DFT results

Calculations on an antimony-on-selenium substitution in plumboselite (Pb3SeO5) (1/4 substitution) with r2SCAN+rVV10 yield a total spin moment per cell of 1 Bohr magnetons and a maximum atom-resolved spin moment of 0.195 Bohr magnetons.

Calculations on a neutral oxygen vacancy defect (4-fold site) in HfCr2CaO6 (#146) (40-site supercell) with PBEsol yield a total spin moment per cell of 0.000 Bohr magnetons and a maximum atom-resolved spin moment of 2.587 Bohr magnetons.

With BEEF-vdW, we obtain for a scandium-on-barium substitution in cubic perovskite ZrBaO3 (1/8 substitution) (remark: doubtful: the moment doesn't fit the electron count, so bands are partly filled on this k-mesh) a total spin moment per cell of 0.542 Bohr magnetons and a maximum atom-resolved spin moment of 0.320 Bohr magnetons.

Calculations on a neutral cerium vacancy defect in NiCeAs (#187) (24-site supercell) with TASK yield a total spin moment per cell of 4.159 Bohr magnetons and a maximum atom-resolved spin moment of 0.707 Bohr magnetons.